Computed values

According to rev-vdW-DF2, Ta4BiS7 (space group R-3m, #166) (pair in the far arrangement) has a near-Fermi-level density of states (DOS, window half-width ≈ 0.4 eV) of 0.504 states/eV per atom.
At the GGA-PBEsol level, Zn substituting for Bi (site 2 of 2) in Sr2Bi2O5 (space group P21/m) (1 in 8) shows a total magnetization of the cell of 0.995 μB and a maximum site-projected spin moment of 0.291 μB.